Computed values

We ran rev-vdW-DF2 on the band of the Si-O stretch of O bonded to Hf and Si (one mode per cell) at the reacting site after the step Hf-O-H* + GaMe3 → Hf-O-GaMe2* + CH4 (earlier: HfCl4 binds at O-H and loses Cl as HCl, then H2O replaces the grafted group's Cl with OH, releasing HCl (three times)) on low-cristobalite SiO2(101) (single-silanol coverage: 4.9 nm⁻²) (1.6 nm² per periodic cell) (remark: such values missed their lab check in r2SCAN+rVV10; the product may have lower forms) and found that its harmonic frequency is 1003 cm-1.
We ran DFT-PBEsol on the band of the skeletal bend at CH bonded to two C and O (mixed with the rock of CH3 bonded to C; one mode per cell) at the reacting site after the step AlMe2(OiPr) → AlMe(OiPr)* + Me* on clean Mo(110) surface (1.1 nm² per periodic cell) (remark: such values missed their lab check in r2SCAN+rVV10; the product may have lower forms) and found that its harmonic frequency is 368 cm-1.
We ran r2SCAN+rVV10 on the band of the antisymmetric B-H stretch of BH2 bonded to C and Si (one mode per cell) at the reacting site after the step BH3(g) → BH2* + H* (at the two atoms of one dimer (bare Si and bare C)) on Si(001)-2×1 surface without adsorbates (2.4 nm² per periodic cell) (remark: the product may have lower forms) and found that its harmonic frequency is 2605 cm-1, its Morse estimate of the anharmonic vibrational wave number is 2504 cm-1 and its harmonic frequency with H replaced by D is 1950 cm-1.
When the band of the rock of CH3 bonded to Si (the highest in wavenumber of 3 such; 3 modes per cell) at the reacting site after the step N-H* + SiMe3(NMe2) → N-SiMe3* + HNMe2 on β-phase Si3N4 (10-10) surface with areal densities of 4.5 NH2/nm² and 4.5 NH/nm² (1.3 nm² per periodic cell) is calculated with r2SCAN+rVV10 (remark: such values missed their lab check in r2SCAN+rVV10; the product may have lower forms), the intensity-weighted mean harmonic frequency is 855 cm-1 and the harmonic frequency with H replaced by D is 733 cm-1.